Simulation summary

- HfNb₂VC₄ (space group I4/mmm, No. 139), neutral niobium on the hafnium site (Nb_Hf), periodic cell with 32 atoms: r²SCAN mean radial displacement of the defect's first coordination shell (positive outward) -0.017 Å, largest displacement of a host atom 0.024 Å
- Y₂OS₂ (space group P2₁/c, No. 14): SevenNet-0 (machine-learned potential) heat of formation -2.64 eV atom⁻¹
- LiCrSe₂ (space group P3̄m1, No. 164): HSE06 magnetic moment 0.75 Bohr magnetons per atom
- Ta4Ir5Zn (space group P4/mmm): r²SCAN+rVV10 density of states N(E) averaged over approximately EF ± 0.2 eV 0.698 states/eV per atom
- NiIn3 (space group P42/mnm), (100) surface, 10.1 Å film: HSEsol (remark: doubtful: it includes the strain energy of another functional's geometry) surface energy per unit area 0.93 J m⁻²
- Sr₄TaTi₃O₁₂ (space group Im3̄m, No. 229), neutral oxygen self-interstitial (Oᵢ), 40-atom simulation cell, with respect to the elemental phases: GAM (remark: doubtful: it includes the strain energy of another functional's geometry) E_form 0.57 eV
- HfRuNiZn (space group Pmmm, No. 47): rMS-RPBEl (remark: doubtful: it includes the strain energy of another functional's geometry) heat of formation -0.46 eV atom⁻¹
- TiNbSi₄ (space group C2/m, No. 12), neutral vacancy on the titanium sublattice (V_Ti), periodic cell with 36 atoms: WC density of states N(E) averaged over approximately EF ± 0.4 eV 0.335 states/eV per atom
- KCaBr3 (space group R-3), (11-20) surface, 7.6 Å film: WC calculated smallest direct gap 4.285 eV
- Na3Mg2BiO6 (space group C2/m), neutral Bi-on-Mg antisite, 36-atom cell: HSE06 calculated maximum gap around the Fermi energy 1.664 eV, calculated highest occupied to lowest unoccupied eigenvalue gap 0.973 eV, total spin magnetic moment of the cell 1 μ_B, maximum spin magnetic moment on a single atom 0.160 μ_B
- La₂CrO₆ (space group C2/c, No. 15), sulfur incorporated on the oxygen sublattice (S_O) (site 3 of 3), sublattice concentration 1/24: HSE06 substitution energy 3.31 eV
- TaNbCrFe (space group P4mm), (110) surface, 6.5 Å film: r²SCAN density of states N(E) averaged over approximately EF ± 0.2 eV 0.840 states/eV per atom, spin polarization near the Fermi level -6.54 %, maximum spin magnetic moment on a single atom 2.601 μ_B